Calculated properties

Formula & Functional & Remark & Result \\
\hline
a-SiO$_2$–La$_3$Ir interface & r2SCAN & a learned potential made the glass & effective workfunction Φ$_{eff}$ 2.935 eV; metal work function after separation from the dielectric 2.584 eV \\
a-HfSiO$_4$–crystalline Nb$_3$Au interface & r2SCAN & a learned potential made the glass; this method failed its lab check & effective workfunction Φ$_{eff}$ 4.176 eV \\
a-Al$_2$O$_3$–crystalline Mg$_3$Zr interface, with 7 O/nm² at the interface & r2SCAN & a learned potential made the glass; this method failed its lab check & effective workfunction Φ$_{eff}$ 3.343 eV \\
crystalline Nb3ScN4 on amorphous HfSiO4 with 2 O/nm² between them & r2SCAN & a learned potential made the glass; this method failed its lab check & effective workfunction Φ$_{eff}$ 4.753 eV \\
a-Al$_2$O$_3$–Tc$_3$Mo interface & r2SCAN & a learned potential made the glass; this method failed a lab check: effective work function on HfO₂ & effective workfunction Φ$_{eff}$ 4.162 eV \\
a-ZrO$_2$–Ti$_3$Pb interface & r2SCAN & a learned potential made the glass; this method failed a lab check: effective work function on HfO₂ & effective workfunction Φ$_{eff}$ 3.757 eV \\
Cd3Hf on amorphous Al2O3 & r2SCAN & a learned potential made the glass; this method failed a lab check: effective work function on HfO₂ & effective workfunction Φ$_{eff}$ 3.613 eV \\
a-Al$_2$O$_3$–crystalline Hf$_3$Cd interface, with 7 O/nm² at the interface & r2SCAN & a learned potential made the glass; this method failed its lab check & effective workfunction Φ$_{eff}$ 3.496 eV \\
Mo3Ir on amorphous Al2O3 & r2SCAN & a learned potential made the glass; this method failed a lab check: effective work function on HfO₂ & effective workfunction Φ$_{eff}$ 4.216 eV \\
a-ZrO$_2$–crystalline TiC interface & r2SCAN & a learned potential made the glass; this method failed its lab check & effective workfunction Φ$_{eff}$ 4.911 eV \\
a-Al$_2$O$_3$–IrMg interface & r2SCAN & a learned potential made the glass; this method failed a lab check: effective work function on HfO₂ & effective workfunction Φ$_{eff}$ 3.421 eV \\
a-SiO$_2$–Nb$_3$Be interface & r2SCAN & a learned potential made the glass & effective workfunction Φ$_{eff}$ 4.109 eV; metal work function after separation from the dielectric 3.862 eV \\
crystalline Ti3AlN4 on amorphous Al2O3 & r2SCAN & a learned potential made the glass; this method failed its lab check & effective workfunction Φ$_{eff}$ 3.419 eV \\
a-ZrO$_2$–crystalline Mo$_3$VC$_4$ interface, with 2 O/nm² at the interface & r2SCAN & a learned potential made the glass; this method failed its lab check & effective workfunction Φ$_{eff}$ 4.026 eV \\
crystalline Ta3Ti on amorphous ZrO2 with 7 O/nm² between them & r2SCAN & a learned potential made the glass; this method failed its lab check & effective workfunction Φ$_{eff}$ 3.733 eV \\
a-SiO$_2$–Mo$_3$Re interface & r2SCAN & a learned potential made the glass & effective workfunction Φ$_{eff}$ 4.029 eV; metal work function after separation from the dielectric 3.974 eV \\